Task: estimate the DFT (PBEsol) result for Na2HgS2 [#139] (remark: doubtful).
Answer: hole mass (harmonic mean over directions) 1.123 m_e